Simulation summary

PBEsol ΔSCF on r2SCAN+rVV10 geometries predicts that a surface Zn atom (bonded to 3 O, and to N of the adsorbate; 1.0 Å below the adsorbate-free surface's top heavy atom) beside intact adsorbed HfCp(NMe2)3 on hydroxylated wurtzite ZnO(0001), with 5.6 bridging OH per nm² (coverage 0.92 per nm²) (remark: its lab check passed, but had no case like this; the slab has an unscreened polarization field; partly dissociated, with a bond stretched by over 18%; the slab's own field lowers the top's lines by roughly 0.2 eV against the substrate's; a bond of the surface opens; less sure, as electrons probably drifted into a level that the hole pulls down) has a ΔBE(Zn 2p3/2) vs. the substrate peak of 0.03 eV.